Computed values

crystal  symmetry  case  functional  remark  result  experimental value
Mg₂Pt  Fm3̄m  zinc dopant on a magnesium site (Zn_Mg), 1 in every 16 substituted  GGA-PBE  -  lattice constant a 6.257 Å; mean distance from the doped site to its 4 nearest neighbours 2.667 Å; change in volume per atom -1.007 %  -
lithium fluoride  -  -  r²SCAN  -  lattice constant a 3.990 Å; density 2.712 g/cm³; mean distance to the nearest neighbour 1.995 Å; shortest distance between two atoms 1.995 Å  a = 4.01 Å, density 2.64 g/cm³ (NaCl type)
silver  -  zinc substitutional (Zn_Ag), 1 in every 27 substituted  DFT-LDA  -  lattice constant a 3.996 Å; mean distance from the doped site to its 12 nearest neighbours 2.806 Å; change in volume per atom -0.495 %  -
CuAu-ordered Ga₀.₅In₀.₅Sb  -  -  GGA-PBEsol  -  lattice constant a 4.463 Å; lattice constant c 6.334 Å  -
BiSbSTe₂  R3m  at a (0001) biaxial strain of +1%  PBE+D3(BJ)  -  lattice constant a 4.239 Å  -
Ti₃SiO₈  P4̄m2  -  GGA-PBEsol  -  lattice constant a 5.734 Å; lattice constant c 8.149 Å  -
ordered In₀.₅Ga₀.₅As₀.₅Sb₀.₅  R3m  tin dopant on an indium site (Sn_In), 1 in every 7 substituted  GGA-PBE  -  lattice constant a 4.401 Å; lattice constant c 21.68 Å; mean distance from the doped site to its 4 nearest neighbours 2.777 Å; change in volume per atom 0.786 %  -
hafnium silicate  Cmmm  -  r²SCAN  -  lattice constant a 6.309 Å; lattice constant b 6.500 Å; lattice constant c 2.949 Å; density 7.431 g/cm³; mean distance to the nearest neighbour 1.843 Å; shortest distance between two atoms 1.758 Å  HfSiO4 (zircon type (hafnon), I41/amd): density 6.95 g/cm³ (synthetic)
TiNiSn  I-4m2  Nb substituting for Ti, under +0.75% of biaxial strain in the (001) plane, 12.5% Nb  GGA-PBE  -  lattice constant a 4.238 Å; lattice constant c 5.931 Å; mean distance from the doped site to its 4 nearest neighbours 2.573 Å; change in volume per atom 0.156 %  -
ZrMnO₃  R3̄  -  GGA-PBEsol  -  lattice constant a 5.392 Å; lattice constant c 14.24 Å  -
ordered W₀.₅Mo₀.₅S₁.₅Te₀.₅  P3m1  -  PBE+D3(BJ)  -  lattice constant a 3.230 Å; lattice constant c 24.96 Å  -
C15 Laves phase Rh₂Ba  -  -  r²SCAN  -  lattice constant a 7.864 Å  a = 7.852 Å (C15)
Ge7Si3  Imm2  -  GGA-PBEsol  -  lattice constant a 3.968 Å; lattice constant b 19.81 Å; lattice constant c 5.603 Å; density 4.468 g/cm³; mean distance to the nearest neighbour 2.403 Å; mean distance from Si to its 4 nearest neighbours 2.395 Å  -
AuLi₃  Fm3̄m  -  GGA-PBEsol  doubtful  lattice constant a 6.211 Å  a = 6.302 Å (Fe3Al type (D0_3))
Mg₃SSeTe  P3m1  -  GGA-PBE  -  lattice constant a 4.277 Å; lattice constant c 10.55 Å; density 3.096 g/cm³; mean distance to the nearest neighbour 2.567 Å; shortest distance between two atoms 2.462 Å  -
ordered Ga₀.₅Al₀.₅P  R3m  mercury dopant on an aluminum site (Hg_Al) (site 2 of 2), 1 in every 8 substituted  r²SCAN  -  lattice constant a 3.867 Å; lattice constant c 38.17 Å; mean distance from the doped site to its 4 nearest neighbours 2.517 Å; change in volume per atom 1.228 %  -
Ba2SrSi6  P-1  Rb substituting for Ba, 1 in 8  GGA-PBEsol  -  lattice constant a 4.011 Å; lattice constant b 5.198 Å; lattice constant c 10.56 Å; mean distance from the doped site to its 18 nearest neighbours 3.669 Å; change in volume per atom 0.568 %  -
SnCdZr₄C₂  P6̄m2  bismuth dopant on a tin site (Bi_Sn), 1 in every 4 substituted  DFT-LDA  -  lattice constant a 3.314 Å; lattice constant c 14.67 Å; mean distance from the doped site to its 12 nearest neighbours 3.197 Å; change in volume per atom 0.387 %  -
titanium dioxide  Pnma  -  GGA-PBE  -  lattice constant a 5.981 Å; lattice constant b 3.773 Å; lattice constant c 9.065 Å  -
Ag₅Ba  P6/mmm  zinc dopant on a silver site (Zn_Ag) (6-fold site), biaxial ε∥ = -0.8% on (0001), 10% Zn  GGA-PBEsol  -  lattice constant a 5.687 Å; lattice constant c 4.553 Å; mean distance from the doped site to its 6 nearest neighbours 2.771 Å; change in volume per atom -1.262 %  -
Y₆GaB₂Pb  P4/mmm  -  DFT-LDA  -  lattice constant a 4.896 Å; lattice constant c 9.795 Å; density 5.884 g/cm³; mean distance to the nearest neighbour 2.642 Å; mean distance from B to its 6 nearest neighbours 2.449 Å  -
BaThBr6  Pmma  -  r2SCAN+D3(BJ)  -  lattice constant a 9.453 Å; lattice constant b 4.547 Å; lattice constant c 11.65 Å  -
ordered W₀.₅Mo₀.₅S₀.₅Te₁.₅  P3m1  arsenic dopant on a sulfur site (As_S), 1 in every 4 substituted  rev-vdW-DF2  -  lattice constant a 3.457 Å; lattice constant c 13.53 Å; mean distance from the doped site to its 3 nearest neighbours 2.566 Å; change in volume per atom 0.227 %  -
Heusler Ni₂MnSb  Fm3̄m  -  GGA-PBEsol  -  lattice constant a 5.969 Å; density 9.185 g/cm³; mean distance to the nearest neighbour 2.585 Å; shortest distance between two atoms 2.585 Å  a = 6.004 Å (L21, 298 K)